Crystal	Symmetry	System	Method	ΔE_sub [eV]
CsLi2BaBr5	P4/mmm	Se substituting for Br (6-fold site), 1 in 20	PET-OMat-S (machine-learned potential)	2.69